First-principles data

1. Mg4Ga2Al5 [P2/m]: r2SCAN gallium 4s occupation number per atom 1.3, gallium 4s band centre (filled states only, Fermi level at zero) -6.19 eV, gallium 4p occupation number per atom 2.6, gallium 4p band centre (filled states only, Fermi level at zero) -3.60 eV, aluminum 3p occupation number per atom 2.5, aluminum 3p band centre (filled states only, Fermi level at zero) -3.36 eV
2. Mn$_2$AsTe [P$\bar{6}$m2, no. 187]: r2SCAN tellurium 5s occupation number per atom 1.8, tellurium 5s band centre (filled states only, Fermi level at zero) -11.88 eV, tellurium 5p occupation number per atom 4.8, tellurium 5p band centre (filled states only, Fermi level at zero) -3.54 eV
3. ZnIn$_{14}$Ga [Cmmm, no. 65]: r2SCAN zinc 3d occupation number per atom 10, zinc 3d band centre (filled states only, Fermi level at zero) -7.44 eV, indium 5s occupation number per atom 1.3, indium 5s band centre (filled states only, Fermi level at zero) -4.55 eV, indium 5p occupation number per atom 1.8, indium 5p band centre (filled states only, Fermi level at zero) -3.70 eV
4. Ca$_4$RuZn [C2/c, no. 15]: r2SCAN ruthenium 4d occupation number per atom 8.3, ruthenium 4d band centre (filled states only, Fermi level at zero) -1.12 eV, zinc 3d occupation number per atom 10, zinc 3d band centre (filled states only, Fermi level at zero) -7.33 eV